Computed values

Calculations on the (001) face of monoclinic RbFeS2 (space group C2/c, no. 15) (4.8 Å film) with LDA yield a computed E_gap of 0.00 eV.
Calculations on GaAl2PAs2 (space group Immm) with PBEsol yield a density of states within about 0.2 eV of the Fermi energy of 0.408 states/eV per atom.
With PBEsol, we obtain for the (100) face of tetragonal CaNiPN (space group P4/nmm, no. 129) (10.9 Å film) a density of states within about 0.2 eV of the Fermi energy of 0.371 states/eV per atom.
With HSE06, we obtain for the (010) surface of BiAlTe3 (space group P21/m) (16.6 Å film) a computed lowest direct band-gap energy E_dir of 1.510 eV.
Calculations on Ge substituting for S (site 1 of 3) in 6H-ZnS (space group P63mc) (1 in 24) with r²SCAN (remark: doubtful: the moment doesn't fit the electron count, so bands are partly filled on this k-mesh) yield a total spin magnetic moment of the cell of 0.875 μB and a largest local spin magnetic moment μ_spin of 0.218 μB.
Calculations on a neutral Mg vacancy in Mg2Au9Zn (space group P4/mmm) (24-atom cell, from the pure elements) with BEEF-vdW (remark: doubtful: it includes the strain energy of another functional's geometry) yield an energy of formation of 1.36 eV.
With SG4, we obtain for Pt-site Ag (11-fold site) in tetragonal Pt7ZnSi2 (space group I4/mmm, no. 139) (1 in 21) a density of states within about 0.4 eV of the Fermi energy of 0.387 states/eV per atom.
With HSE06, we obtain for a neutral Si vacancy in CaPt2ZnSi (space group P4/nmm) (30-atom cell) a density of states within about 0.4 eV of the Fermi energy of 0.355 states/eV per atom.
Calculations on AcLaTl2Te3Se (space group Pm) with HSE06 yield a θD from the mean sound velocity of 149.7 K.
With HSEsol, we obtain for the (001) face of cubic Cr4SnS8 (space group F-43m, no. 216) (5.0 Å film) a computed E_gap of 1.08 eV.
Calculations on LiHf2N3 (space group C2/m) with LDA (remark: doubtful) yield a hole effective mass (harmonic mean over directions) of 0.732 m_e.
With r²SCAN, we obtain for monoclinic CoPdPt2Cu10 (space group Pm, no. 6) a net spin moment of 0.14 Bohr magnetons per atom.